Simulation summary

ωB97M-V//ωB97X-D3(BJ) predicts that gaseous FeF2(CO)2⁺ (sextet, cation of: dicarbonyldifluoroiron) (remark: a ground state's spin is unsure) has a ΔE_elec (quartet − sextet) of 0.10 eV.